{"formula": "amorphous Al2O3 surface with OH at an areal density of 7.2 nm⁻²", "case": "surface O atom (bonded to H and Al, and to Si of the adsorbate; donating an H bond to Cl; 0.5 Å below the adsorbate-free surface's top heavy atom) beside reacted SiMe2Cl2 (split into C2H6ClSi (on O) and Cl (with no bond to the surface)), coverage 0.90 per nm²", "xc": "r²SCAN ΔSCF on r²SCAN+rVV10 geometries", "remark": "its lab check passed, but had no case like this; one small patch, and a learned potential made the glass; the surface is metastable, as it has a lower form; other products may be lower", "O 1s XPS peak position on a binding-energy scale zeroed at the adsorbate-free surface's vacuum level and calibrated with one measured line [eV]": 538.10, "O 1s CLS relative to the substrate component [eV]": 2.07, "initial-state contribution to the O 1s core-level shift relative to the substrate peak [eV]": 1.65, "final-state component of the O 1s CLS (referenced to the substrate line) [eV]": 0.42}
{"formula": "bare Cu(111)", "case": "HfCl4 adsorbed on a full inhibitor layer of butyl(dimethylamino)dimethylsilane (bound by SiMe2(nBu)(NMe2) → SiC8H20N* + ½ H2; 1.3 per nm²), 1.48 nm² cell", "xc": "transition-state theory on optB88-vdW//r²SCAN+rVV10", "remark": "not checked against measurements; it binds more strongly between the inhibitors; rates may be too high at low temperature; with estimated vibrations", "activation energy for molecular desorption from the Arrhenius equation at 250 °C [eV]": 0.60, "common logarithm of k_des in s⁻¹ for the molecularly adsorbed species leaving intact at 150 °C": 9.3, "common logarithm of k_des in s⁻¹ for the molecularly adsorbed species leaving intact at 250 °C": 10.7, "common logarithm of k_des in s⁻¹ for the molecularly adsorbed species leaving intact at 350 °C": 11.6}
{"formula": "orthorhombic TiSi2", "sg": "Fddd", "case": "C54 structure, axes b < a < c, in compression along [010], other stresses relaxed", "xc": "r²SCAN", "true compressive stress at 12% compression [GPa]": 49.3}
{"formula": "low-density a-InGaZnO4 (ρ = 5.53 g/cm³)", "case": "O atom (bonded to 2 In and 1 Ga; 2.54 Å from the defect) at interstitial H (charge +1; as a hydroxyl; nearest metals In at 2.7 Å, In at 2.7 Å, Ga at 2.9 Å, In at 3.6 Å and Ga at 4.0 Å)", "xc": "r²SCAN", "remark": "not checked against measurements; a learned potential made the glass; without the cell's charged background, about 0.2 eV higher per unit of positive charge; with the core hole its sign may differ", "O 1s XPS binding energy shift (initial-state approximation) referenced to the mean of all O sites in the defect-free film [eV]": -0.32, "initial-state oxygen 1s core-electron binding energy minus that of the same atom without the defect [eV]": 0.10}
{"formula": "elementary step cyclo[C(CH2CH3)(SiCl2)CHCHCHCH]* → C5H4Et* + SiCl2* on δ-Ni2Si(100) (Ni termination, cell axes b < a < c)", "xc": "RPBE//rev-vdW-DF2", "remark": "not checked against measurements", "reaction energy for separately adsorbed reactants and products [eV]": -0.15}
{"formula": "O2 adsorbed on Rh(211) precovered with 16.9 O per nm²", "case": "1.07 nm² cell", "xc": "rev-vdW-DF2", "remark": "the surface itself rearranges; the layer rearranges into a higher form than its reference, and a lower one may exist; the layer has a lower arrangement that the search missed; may include a further rebuilding of the surface; the layer is metastable", "net Bader charge of the adsorbate [e]": -0.53, "work function shift upon adsorption [eV]": -0.48, "highest adsorbate normal-mode frequency (harmonic approximation) [cm⁻¹]": 929}
{"formula": "elementary step CNH* → CN* + H* on β-Mo2N(001) (Mo/N termination)", "xc": "rev-vdW-DF2", "remark": "this method missed its lab check; the program warned about an electronic state", "transition-state energy relative to the adsorbed reactant [eV]": 0.84}
{"formula": "pair of neutral Ba and Tl atoms in vacuum", "case": "lowest electronic state found", "xc": "scalar-relativistic r²SCAN", "HOMO level at 2.6 Å separation [eV]": -3.05, "HOMO level at 2.8 Å separation [eV]": -3.16}
{"formula": "gas-phase dissociative ionization e⁻ + SiMe3(NHMe) → SiMe3 + NHMe⁺ (rearranged) + 2 e⁻", "xc": "CCSD(T)//ωB97X-D3(BJ)", "remark": "not checked against measurements", "thermodynamic energy threshold E_thr at 0 K [eV]": 10.33}
{"formula": "*SiH2OC(CF3)(CHC(CF3)(O)) dissociation to *hfac + *SiH2 on Ir(211)", "case": "hfac: hexafluoroacetylacetonate", "xc": "harmonic transition-state theory on optB88-vdW//rev-vdW-DF2", "remark": "the same calculation in rev-vdW-DF2 missed its lab check on barriers", "base-10 logarithm of the per-site reverse rate constant in s⁻¹ at 300 °C and unit coverages": 2.6}
{"formula": "neutral complex [Sr(C6H4O2)(H2O)6] in water", "case": "dodecahedral, singlet, ligand bound by 2 phenolic O; ligand, in any protonation state: catecholate", "xc": "B3LYP-D4/C-PCM with 12 explicit outer waters", "mean bond length from Sr to the ligand's phenolic O [Å]": 2.562, "average Sr–OH₂ bond length [Å]": 2.694, "number of hydrogen bonds accepted from the solute by outer-shell water molecules": 10, "number of hydrogen bonds donated to the solute by outer-shell water molecules": 8}
{"formula": "an isolated pair of neutral Rb and Sb atoms", "case": "lowest electronic state found, positive if the Sb end is positive", "xc": "scalar-relativistic r²SCAN", "dipole moment at a separation of 2.2 Å [D]": -7.17, "dipole moment at a separation of 2.4 Å [D]": -7.20, "dipole moment at a separation of 2.6 Å [D]": -8.15, "dipole moment at a separation of 2.8 Å [D]": -8.98, "dipole moment at a separation of 3 Å [D]": -8.70}
{"formula": "GaN", "case": "Na_Ga defect, net spin 3 μB at charge +1 and 2 μB at charge 0", "xc": "r²SCAN + one-dimensional multiphonon theory with HSE06 coupling", "remark": "the spin is unsure; such values missed their lab check badly, and real capture can be far faster", "direct multiphonon hole capture cross-section at room temperature, charge state 0 [cm²]": 1.6e-15}
{"formula": "otherwise clean GaAs(111)A-2×2", "case": "reaction AsH3(g) + CH3* → AsH2* + CH4(g) (exchange with a surface group; the molecule's H atom bonds to the surface group's C atom, and the rest of the molecule stays on the surface) at a surface Ga atom, a neighbouring As bears H, 1.66 nm² cell", "xc": "HSE06-D3(BJ)//r²SCAN+rVV10", "remark": "not checked against measurements", "binding energy before reaction (negative if bound) [eV]": -0.66, "energy of the separated products relative to the separated reactants [eV]": -1.05, "product-complex energy relative to the separated reactants (products adsorbed, not yet desorbed) [eV]": -1.25, "E_des (product) [eV]": 0.21}
{"formula": "breaking of the Si-O bond in Si(OH)3-OB(OH)3⁻ (a model cluster for borosilicate glass) by HF2⁻ in aqueous solution", "case": "3 further explicit waters, etchant at 1 mol/L, associative path", "xc": "ωB97M-V/C-PCM//B3LYP-D4", "remark": "this method missed its lab check; the change with temperature is unreliable; continuum solvation is poor at so high a charge", "per-bond log10 TST rate (rate in s⁻¹) for 1 M etchant at T = 80 °C": 2.7}
{"formula": "single Pt adatom on uncoated AlN(10-10)", "case": "unreacted with the surface", "xc": "PBEsol", "remark": "the same calculation in r2SCAN+rVV10 missed its lab check; the program warned about an electronic state", "adsorption energy relative to the isolated gas-phase atom (positive = exothermic) [eV]": 4.47}